First-principles data

Task: estimate the r2SCAN+U+rVV10 result for C3H7NNiO7 in P2_12_12_1, No. 19.
Answer: Ni quadrupolar coupling constant CQ (absolute value) 4.76 MHz and highest-frequency Ni NQR line 2.59 MHz

Task: estimate the DFT (r2SCAN) result for PtNiTa4 in P4/mcc, No. 124.
Answer: partial DOS of Ta 5d states at EF per eV and Ta atom 0.76, partial DOS of Ni 3d states at EF per eV and Ni atom 0.40 and partial DOS of Pt 5d states at EF per eV and Pt atom 0.20

Q: What does DFT (r2SCAN) give for SnSc6As2S3 in C2/m, No. 12?
A: The N(EF) is 0.37 per eV per atom.

Q: What does DFT (r2SCAN) give for Ag3RhF6 in C2/m?
A: The electron mass 9° off the c-axis is 0.52 m0, the electron effective mass along b is 0.64 m0 and the CB effective mass me* at 9° from the a* direction is 0.68 m0.

Task: estimate the r2SCAN+U result for MnNiCa3O6 in R-3c, No. 167.
Answer: electron effective mass m* 4.30 m0

Q: What does DFT (r2SCAN) give for VNi3Te2Se2 in Cmm2, No. 35?
A: The N(EF) is 0.52 per eV per atom.

Task: estimate the r2SCAN+U+rVV10 result for Co2TlCsBr6 in C2/c, No. 15.
Answer: mean atomic volume 33.6 Å3/atom

Q: What does DFT (r2SCAN) give for Fe12Tm2P7 in P-6, No. 174?
A: The shortest Fe–P distance is 2.18 Å and the shortest Tm–P distance is 2.81 Å.

Q: What does DFT (r2SCAN) give for Co2LaB2C in I4/mmm, No. 139?
A: The interband imaginary permittivity ε″ at 3 eV is 9.5 and the interband imaginary permittivity ε″ at 5 eV is 6.5.

Q: What does r2SCAN with spin–orbit coupling give for Ba(OH)2 in P21/c?
A: The magnitude of the valence-band spin splitting is 0.00 meV, the k-linear spin-splitting coefficient of the valence band is 0.00 eV Å, the conduction band spin-splitting energy is 0.00 meV and the CB spin-splitting coefficient α is 0.00 eV Å.

Task: estimate the DFT (r2SCAN) result for HoPrNa2S4 in P2/m, No. 10.
Answer: shortest Ho–S distance 2.75 Å, shortest Pr–S distance 2.85 Å and shortest Na–S distance 2.90 Å

Q: What does DFT (r2SCAN) give for Pd7SbTe2 in I4/mmm, No. 139?
A: The Bader volume averaged over Pd sites is 17.9 Å3, the Bader volume averaged over Sb sites is 17.9 Å3 and the Bader volume averaged over Te sites is 21.1 Å3.

Task: estimate the DFT (r2SCAN) result for NiMg4La in Pmma, No. 51.
Answer: electric field gradient Vzz at La -5.47 ×10²¹ V/m², electric field gradient asymmetry η at the lanthanum nucleus 0.25, La quadrupolar coupling constant CQ (absolute value) 27.2 MHz, highest-frequency La NQR line 5.80 MHz, electric field gradient Vzz at Ni 6.19 ×10²¹ V/m² and electric field gradient asymmetry η at the nickel nucleus 0.07

Task: estimate the r2SCAN+rVV10 result for PaMnNaSe4 in Imma, No. 74.
Answer: size of the spin moment per manganese atom with spin-orbit interaction included 4.34 Bohr magnetons

Task: estimate the DFT (r2SCAN) result for InAuSr4 in C2/c, No. 15.
Answer: Drude plasma frequency 2.16 eV, Fermi-surface rms average of vF 2.95 ×10⁵ m/s, ρ·λ 33.7 ×10⁻¹⁶ Ω m², min. plasma freq. 1.96 eV, maximum Drude plasma frequency 2.29 eV and product of bulk resistivity and mean free path (ρ0λ) along the optimal axis 30.6 ×10⁻¹⁶ Ω m²

Task: estimate the r2SCAN+rVV10 result for MgAgKCl4 in P2_1/m, No. 11.
Answer: hole eff. mass (b direction) 3.1 m0 and effective hole mass along a direction tilted 5° from the c axis 30 m0